InGaZnO4 in the amorphous phase, In atom (bonded to 5 O; 3.50 Å from the defect) at interstitial H (charge -1; as a hydroxyl; nearest metals Ga at 2.4 Å, Ga at 2.6 Å, Zn at 2.9 Å, In at 2.9 Å and Zn at 3.0 Å) by r²SCAN (remark: not checked against measurements; a learned potential made the glass; it may ionize in a larger cell; metals trap two of the electrons, and in HSE06 such forms are almost never as stable as charge +1; includes a lasting rearrangement of the glass; without the cell's charged background, about 0.2 eV higher per unit of positive charge; with the core hole its sign may differ) => initial-state ΔBE(In 1s) vs. the In mean in the defect-free film -0.36 eV, In 1s binding energy shift without final-state effects, relative to the same atom in the absence of the defect -0.23 eV